Calculated properties

According to TASK, O_As near the Al$_2$O$_3$/As-terminated In$_{0.5}$Ga$_{0.5}$As(001) interface (4.4 Å deep in In$_{0.5}$Ga$_{0.5}$As, interface 1, top As-terminated In$_{0.5}$Ga$_{0.5}$As(001)/Al$_2$O$_3$ interface) (remark: one site in one model; shallow levels aren't counted; includes a wider rearrangement of the stack) has a stable charge with the Fermi level at the VBM of In0.5Ga0.5As of 1 e and a stable charge with the Fermi level at the CBM of In0.5Ga0.5As of -1 e.